Simulation summary

Task: estimate the r2SCAN result for Y2SiO5 (Pnma).
Answer: highest phonon frequency 1016 cm-1, highest longitudinal phonon frequency at gamma 1016 cm-1, mean phonon frequency 401 cm-1, Debye temperature of the mean phonon frequency 770 K, widest phonon gap 44 cm-1 and zero point energy 74.6 meV/atom